At the TASK level, an As vacancy with added F near the interface of Al2O3 on cation-terminated In0.5Ga0.5As(001) (2.0 Å deep in In0.5Ga0.5As, from interface 1 at its cation-terminated top (001) face bordering Al2O3) (remark: one site in one model; the same calculation in HSE06 missed its lab check) shows an E(+2/0) − E_V, with E_V of In0.5Ga0.5As of 0.01 eV.